Computed values

formula; symmetry; system; functional; result
Ca2YSe3; P-3m1; temperature: 300; PET-OMAD, anharmonic (SCPH), static frequency at 300 K, on a structure that the potential relaxed and DFT didn't; static frequency of the lowest-lying zone-centre optic mode at 300 K by SCPH with a machine-learning interatomic potential 89 cm⁻¹
Y5Au2; C2/c; (11-1) facet; r2SCAN; work function Φ 3.01 eV
Y3Ni3Ga8; Cm; -; r2SCAN+DMFT at 600 K with a fixed double counting, paramagnetic; "paramagnetic DMFT band gap 0.0 eV; DMFT quasiparticle mass enhancement m*/mb 1.10; γ_DMFT per f.u. 15.6 mJ/(mol K²); largest instantaneous local magnetic moment along one axis from DMFT 1.00 μB; DMFT long-time local moment along one axis in the paramagnetic state, maximum over sites 0.00 μB"
PaO2; Fm-3m; (111) surface; r2SCAN; work function Φ 2.49 eV